Computed values

Task: estimate the PBEsol result for orthorhombic InCuO (Cmme) (remark: doubtful).
Answer: V/N 17 A^3/atom